Task: estimate the DFT-r2SCAN result for hexagonal titanium tin carbide (Ti4SnC3) in P6_3/mmc.
Answer: unscreened free-carrier plasma energy ħω_p 3.50 eV, smallest principal Drude plasma energy ħω_p 2.98 eV, ħω of the lowest plasmon 12.37 eV, opaque-surface solar absorptance α_sol 46 %, fraction of daylight transmitted by a 10-nm-thick film 22 % and energy width ΔE of the hyperbolic window 0.00 eV

Q: What does DFT-r2SCAN give for tetragonal Pt9InSn2 intermetallic in P4/mmm?
A: The unscreened free-carrier plasma energy ħω_p is 2.47 eV, the ħω of the lowest plasmon is 19.86 eV, the opaque-surface solar absorptance α_sol is 40 %, the fraction of daylight transmitted by a 10-nm-thick film is 10 %, the energy width ΔE of the hyperbolic window is 0.00 eV and the interband ε_2 averaged over 800–2500 nm is 27.

Q: What does DFT-r2SCAN give for Pd5Au4Zn in P4/mmm?
A: The unscreened free-carrier plasma energy ħω_p is 6.16 eV, the smallest principal Drude plasma energy ħω_p is 5.49 eV, the plasmonic FOM (−Re ε/Im ε) at 633 nm is 0.46, the opaque-surface solar absorptance α_sol is 35 %, the fraction of daylight transmitted by a 10-nm-thick film is 29 % and the energy width ΔE of the hyperbolic window is 0.00 eV.

Q: What does DFT-r2SCAN give for BaAg4Zn4 in I4/m?
A: The unscreened free-carrier plasma energy ħω_p is 4.79 eV, the smallest principal Drude plasma energy ħω_p is 4.31 eV, the ħω of the lowest plasmon is 7.62 eV, the plasmonic FOM (−Re ε/Im ε) at 633 nm is 1.2, the opaque-surface solar absorptance α_sol is 26 % and the fraction of daylight transmitted by a 10-nm-thick film is 33 %.

Q: What does DFT-r2SCAN give for orthorhombic LaYNi2Al4 intermetallic in Amm2?
A: The unscreened free-carrier plasma energy ħω_p is 3.58 eV, the smallest principal Drude plasma energy ħω_p is 2.82 eV, the ħω of the lowest plasmon is 14.13 eV, the plasmonic FOM (−Re ε/Im ε) at 633 nm is 0.02, the opaque-surface solar absorptance α_sol is 44 % and the fraction of daylight transmitted by a 10-nm-thick film is 25 %.

Q: What does DFT-r2SCAN give for rhombohedral Sc4Ni2Ru intermetallic in R-3m?
A: The unscreened free-carrier plasma energy ħω_p is 3.94 eV, the smallest principal Drude plasma energy ħω_p is 3.86 eV, the ħω of the lowest plasmon is 13.05 eV, the opaque-surface solar absorptance α_sol is 45 %, the fraction of daylight transmitted by a 10-nm-thick film is 35 % and the energy width ΔE of the hyperbolic window is 0.00 eV.

Q: What does DFT-r2SCAN give for o-Ni4B3?
A: The unscreened free-carrier plasma energy ħω_p is 2.80 eV, the smallest principal Drude plasma energy ħω_p is 2.36 eV, the plasmonic FOM (−Re ε/Im ε) at 633 nm is 0.09, the opaque-surface solar absorptance α_sol is 42 %, the fraction of daylight transmitted by a 10-nm-thick film is 21 % and the interband ε_2 averaged over 800–2500 nm is 38.

Task: estimate the DFT-r2SCAN result for tetragonal Sr2Ca4As3F2 in I4/mmm.
Answer: unscreened free-carrier plasma energy ħω_p 1.91 eV, smallest principal Drude plasma energy ħω_p 0.37 eV, ħω of the lowest plasmon 0.87 eV, width of the transparent region above the plasmon frequency 0.04 eV, opaque-surface solar absorptance α_sol 75 % and fraction of daylight transmitted by a 10-nm-thick film 76 %

Task: estimate the DFT-r2SCAN result for tetragonal Ni9Zn2Sn intermetallic in P4/mmm.
Answer: unscreened free-carrier plasma energy ħω_p 4.01 eV, smallest principal Drude plasma energy ħω_p 3.59 eV, ħω of the lowest plasmon 14.71 eV, plasmonic FOM (−Re ε/Im ε) at 633 nm 0.56, opaque-surface solar absorptance α_sol 32 % and fraction of daylight transmitted by a 10-nm-thick film 23 %

Task: estimate the DFT-r2SCAN result for hexagonal TbNi3Ga2 intermetallic in P6/mmm.
Answer: unscreened free-carrier plasma energy ħω_p 4.07 eV, smallest principal Drude plasma energy ħω_p 2.17 eV, ħω of the lowest plasmon 14.95 eV, plasmonic FOM (−Re ε/Im ε) at 633 nm 0.34, opaque-surface solar absorptance α_sol 39 % and fraction of daylight transmitted by a 10-nm-thick film 30 %

Q: What does DFT-r2SCAN give for tetragonal MgTa2Ni9 intermetallic in P4/mmm?
A: The unscreened free-carrier plasma energy ħω_p is 2.17 eV, the smallest principal Drude plasma energy ħω_p is 1.68 eV, the ħω of the lowest plasmon is 16.14 eV, the opaque-surface solar absorptance α_sol is 38 %, the fraction of daylight transmitted by a 10-nm-thick film is 12 % and the energy width ΔE of the hyperbolic window is 0.00 eV.

Task: estimate the DFT-r2SCAN result for tetragonal Pd2SbO6 in P4_2/mnm.
Answer: unscreened free-carrier plasma energy ħω_p 2.22 eV, smallest principal Drude plasma energy ħω_p 1.73 eV, ħω of the lowest plasmon 6.86 eV, opaque-surface solar absorptance α_sol 66 %, fraction of daylight transmitted by a 10-nm-thick film 64 % and energy width ΔE of the hyperbolic window 0.00 eV

Task: estimate the DFT-r2SCAN result for tetragonal Ca2MgZn3In4 intermetallic in P-4m2.
Answer: unscreened free-carrier plasma energy ħω_p 5.44 eV, smallest principal Drude plasma energy ħω_p 3.80 eV, ħω of the lowest plasmon 11.57 eV, plasmonic FOM (−Re ε/Im ε) at 633 nm 0.22, opaque-surface solar absorptance α_sol 37 % and fraction of daylight transmitted by a 10-nm-thick film 20 %

Q: What does DFT-r2SCAN give for orthorhombic cerium yttrium nitride (Ce2YN3) in Immm?
A: The unscreened free-carrier plasma energy ħω_p is 2.99 eV, the ħω of the lowest plasmon is 12.76 eV, the opaque-surface solar absorptance α_sol is 66 %, the fraction of daylight transmitted by a 10-nm-thick film is 48 %, the energy width ΔE of the hyperbolic window is 0.00 eV and the interband ε_2 averaged over 800–2500 nm is 7.7.

Q: What does DFT-r2SCAN give for NiPd3Ga2 in Ibam?
A: The unscreened free-carrier plasma energy ħω_p is 5.56 eV, the smallest principal Drude plasma energy ħω_p is 5.43 eV, the plasmonic FOM (−Re ε/Im ε) at 633 nm is 0.17, the opaque-surface solar absorptance α_sol is 41 %, the fraction of daylight transmitted by a 10-nm-thick film is 29 % and the energy width ΔE of the hyperbolic window is 0.00 eV.

Q: What does DFT-r2SCAN give for Ni3In2S2 shandite?
A: The unscreened free-carrier plasma energy ħω_p is 3.23 eV, the smallest principal Drude plasma energy ħω_p is 2.37 eV, the opaque-surface solar absorptance α_sol is 52 %, the fraction of daylight transmitted by a 10-nm-thick film is 36 % and the interband ε_2 averaged over 800–2500 nm is 18.

Q: What does DFT-r2SCAN give for tetragonal Mg3ZrIr4 intermetallic in P4/mmm?
A: The unscreened free-carrier plasma energy ħω_p is 6.25 eV, the smallest principal Drude plasma energy ħω_p is 6.13 eV, the ħω of the lowest plasmon is 15.84 eV, the plasmonic FOM (−Re ε/Im ε) at 633 nm is 0.03, the opaque-surface solar absorptance α_sol is 38 % and the fraction of daylight transmitted by a 10-nm-thick film is 21 %.

Q: What does DFT-r2SCAN give for LuMnSi in Pnma?
A: The unscreened free-carrier plasma energy ħω_p is 2.07 eV, the smallest principal Drude plasma energy ħω_p is 1.89 eV, the ħω of the lowest plasmon is 16.58 eV, the opaque-surface solar absorptance α_sol is 49 %, the fraction of daylight transmitted by a 10-nm-thick film is 28 % and the energy width ΔE of the hyperbolic window is 0.00 eV.

Task: estimate the DFT-r2SCAN result for monoclinic Ba3InGa4 intermetallic in C2/m.
Answer: unscreened free-carrier plasma energy ħω_p 2.96 eV, smallest principal Drude plasma energy ħω_p 2.18 eV, ħω of the lowest plasmon 10.09 eV, plasmonic FOM (−Re ε/Im ε) at 633 nm 0.21, opaque-surface solar absorptance α_sol 45 % and fraction of daylight transmitted by a 10-nm-thick film 35 %

Q: What does DFT-r2SCAN give for monoclinic scandium palladium germanide (Sc2Pd3Ge2) in C2/m?
A: The unscreened free-carrier plasma energy ħω_p is 3.02 eV, the smallest principal Drude plasma energy ħω_p is 2.63 eV, the ħω of the lowest plasmon is 14.01 eV, the opaque-surface solar absorptance α_sol is 44 %, the fraction of daylight transmitted by a 10-nm-thick film is 24 % and the energy width ΔE of the hyperbolic window is 0.00 eV.

Q: What does r2SCAN+rVV10 give for orthorhombic barium bismuth bromide (Ba4BiBr3) in Cmmm?
A: The unscreened free-carrier plasma energy ħω_p is 3.10 eV, the smallest principal Drude plasma energy ħω_p is 2.79 eV, the ħω of the lowest plasmon is 1.53 eV, the width of the transparent region above the plasmon frequency is 0.15 eV, the opaque-surface solar absorptance α_sol is 64 % and the fraction of daylight transmitted by a 10-nm-thick film is 73 %.

Q: What does DFT-r2SCAN give for MgCoRhAl in F-43m?
A: The unscreened free-carrier plasma energy ħω_p is 4.68 eV, the ħω of the lowest plasmon is 17.02 eV, the plasmonic FOM (−Re ε/Im ε) at 633 nm is 0.34, the opaque-surface solar absorptance α_sol is 38 %, the fraction of daylight transmitted by a 10-nm-thick film is 25 % and the interband ε_2 averaged over 800–2500 nm is 29.

Q: What does DFT-r2SCAN give for tetragonal calcium rhodium gold germanide (Ca2RhAu3Ge4) in P-4m2?
A: The unscreened free-carrier plasma energy ħω_p is 4.87 eV, the smallest principal Drude plasma energy ħω_p is 3.74 eV, the ħω of the lowest plasmon is 13.54 eV, the plasmonic FOM (−Re ε/Im ε) at 633 nm is 0.66, the opaque-surface solar absorptance α_sol is 36 % and the fraction of daylight transmitted by a 10-nm-thick film is 42 %.

Q: What does DFT-r2SCAN give for orthorhombic SrMg2Al intermetallic in Cmcm?
A: The unscreened free-carrier plasma energy ħω_p is 3.59 eV, the smallest principal Drude plasma energy ħω_p is 2.95 eV, the ħω of the lowest plasmon is 10.67 eV, the plasmonic FOM (−Re ε/Im ε) at 633 nm is 0.48, the opaque-surface solar absorptance α_sol is 35 % and the fraction of daylight transmitted by a 10-nm-thick film is 20 %.